Computed values

r2SCAN predicts that Sc4BiAs2 in Cmcm has a Fermi-level DOS including spin-orbit effects of 0.60 per eV per atom. r2SCAN+rVV10 gives LaAuBi in P63/mmc a lanthanum 5d density of states at the Fermi energy per eV per lanthanum atom of 0.055, a lanthanum 4f density of states at the Fermi energy per eV per lanthanum atom of 0.014, a gold 5d density of states at the Fermi energy per eV per gold atom of 0.005, a bismuth 6s density of states at the Fermi energy per eV per bismuth atom of 0.007 and a bismuth 6p density of states at the Fermi energy per eV per bismuth atom of 0.026.